Computed values

Pt2Ga2Al (P-3m1), (0001) surface, 10.3 Å film by DFT (r2SCAN) → surface energy γ 1.25 J m-2
Cu2HfS2Se (001) (C2/m), 19.9 Å thick film by hybrid DFT (HSE06) → surface energy γ 0.33 J m-2
CaAuGa (100) (C2/m), 7.7 Å thick film by DFT (PBEsol) → surface energy γ 1.08 J m-2
YbIr (110) (Pm-3m), 6.9 Å thick film by hybrid DFT (HSE06) (remark: doubtful: it includes the strain energy of another functional's geometry) → surface energy γ 1.32 J m-2
Hf4IrAu (110) (P4/mmm), 4.6 Å thick film by hybrid DFT (HSE06) (remark: doubtful: it includes the strain energy of another functional's geometry) → surface energy γ 1.91 J m-2
Ru5RhPt2 (11-20) (P3m1), 4.1 Å thick film by hybrid DFT (HSE06) (remark: doubtful: it includes the strain energy of another functional's geometry) → surface energy γ 2.91 J m-2
NaLiZnSe2 (010) (C2/m), 4.0 Å thick film by DFT (r2SCAN) → surface energy γ 0.44 J m-2
CoAuSn4 (101) (P4/mmm), 7.4 Å thick film by DFT (r2SCAN) → surface energy γ 0.51 J m-2
Heusler TiPd2In (110), 11.2 Å thick film by HISS+SOC (remark: doubtful: it includes the strain energy of another functional's geometry) → surface energy γ 1.47 J m-2
YSc4 (I4/mmm), (110) surface, 9.3 Å film by rMS-RPBEl (remark: doubtful: it includes the strain energy of another functional's geometry) → surface energy γ 1.08 J m-2
SrInN (100) (P4/nmm), 9.6 Å thick film by r2SCAN+D3(BJ)-ATM → surface energy γ 1.03 J m-2
Fe3CoPt4 (P4/mmm), (110) surface, 9.5 Å film by EAM (force field) → surface energy γ 2.65 J m-2
Zr2Ti4MoN7 (001) (C2/m), 13.5 Å thick film by AM05 (remark: doubtful: it includes the strain energy of another functional's geometry) → surface energy γ 2.05 J m-2
NaLi4NBr2 (R-3m), (11-20) surface, 9.5 Å film by HSE12s (remark: doubtful: it includes the strain energy of another functional's geometry) → surface energy γ 0.30 J m-2
Ti4Ru5Al (P4/mmm), (101) surface, 11.9 Å film by SevenNet-0 (machine-learned potential) → surface energy γ 2.39 J m-2
Ti2CrZn (P4/mmm), (110) surface, 4.3 Å film by hybrid DFT (HSE06) (remark: doubtful: it includes the strain energy of another functional's geometry) → surface energy γ 2.22 J m-2
ScTe (11-20) (P6_3/mmc), 10.2 Å thick film by DFT (PBEsol) → surface energy γ 0.82 J m-2
BeZn4S3Te2 (11-20) (R3m), 5.9 Å thick film by DFT (PBEsol) → surface energy γ 0.28 J m-2
Fe7Co (100) (I4/mmm), 7.9 Å thick film by DFT (PBEsol) → surface energy γ 2.85 J m-2
BaIrGa2 (11-20) (R-3m), 8.6 Å thick film by DFT (PBEsol) → surface energy γ 1.06 J m-2
HfH2Se2 (010) (C2/m), 11.4 Å thick film by DFT (LDA) (remark: doubtful: it includes the strain energy of another functional's geometry) → surface energy γ 0.50 J m-2
CsCl-type RhGa (110), 8.5 Å thick film by DFT (r2SCAN) → surface energy γ 1.36 J m-2
rock-salt KBr (001) (Fm-3m), 13.1 Å thick film by PET-OMat-S (machine-learned potential) → surface energy γ 0.10 J m-2
Mn4AuC2As (11-20) (P-6m2), 4.4 Å thick film by DFT (PBEsol) → surface energy γ 2.07 J m-2
Sr2Pb (110) (Pnma), 9.1 Å thick film by DFT (r2SCAN) (remark: doubtful: it includes the strain energy of another functional's geometry) → surface energy γ 0.62 J m-2
NaGeP (11-20) (P6_3mc), 9.0 Å thick film by DFT (PBEsol) → surface energy γ 0.77 J m-2
VCoSi (Pnma), (001) surface, 6.8 Å film by DFT (PBEsol) → surface energy γ 3.24 J m-2
CsCNSe (100) (Pnma), 12.1 Å thick film by MACE-MPA-0 (machine-learned potential) → surface energy γ 0.15 J m-2
Ca2CdSbBi (100) (Cmc2_1), 7.0 Å thick film by DFT (r2SCAN) → surface energy γ 0.79 J m-2
In5Sn2 (001) (C2/m), 22.1 Å thick film by DFT (r2SCAN) (remark: doubtful: it includes the strain energy of another functional's geometry) → surface energy γ 0.38 J m-2
CaSnN2 (R-3m), (11-20) surface, 13.2 Å film by vdW-DF3-opt2 (remark: doubtful: it includes the strain energy of another functional's geometry) → surface energy γ 1.85 J m-2
CsAgSe4 (010) (P2_12_12_1), 8.9 Å thick film by DFT (r2SCAN) (remark: doubtful: the cell's symmetry or starting geometry may have kept it from a lower structure) → surface energy γ 0.31 J m-2